Crystal & Symmetry & Functional & Remark & Result \\
\hline
LiZn8GaSe2S8 & P2/m & G₀W₀@r2SCAN & - & calculated band gap by G0W0 2.99 eV \\
Lu2Se3 & P-1 & r²SCAN & with most of the surface rearranged & mean surface energy of the equilibrium shape 0.27 J/m²; share of the equilibrium shape on its main form of face 66 %; flatness of the equilibrium shape 3.63; elongation of the equilibrium shape 1.27; sphericity of the equilibrium shape 0.64; formation energy of a 5 nm particle -1.974 eV per atom \\
Ti4CuAu3 & Pmma & r²SCAN & - & volume 16.2 Å³/atom \\
Ba5Hf12N18 & P-31m & DFT-LDA & - & energy of formation -1.82 eV/atom \\
WO₃(101̄0) & #173 & r²SCAN & may be polar & surface energy 1.83 J/m2 \\
Zr₄Sb₂O & #139 & r²SCAN & - & net moment 0.00 μB/atom \\
TlDy₁₅O₂₅(113) & #1 & r²SCAN & - & surface energy 1.00 J/m2 \\
BiMn₂ & #63 & r²SCAN & - & shear modulus 20 GPa; Young's modulus 49 GPa \\